First-principles data

Calculations on Bi3GaHf2 [P-4m2] with DFT (PBEsol) yield a heat of formation of -0.23 eV/atom. With WC, we obtain for Ta2Ti2CN [P3m1] a near-Fermi-level density of states (DOS, window half-width ≈ 0.2 eV) of 0.668 states/eV per atom.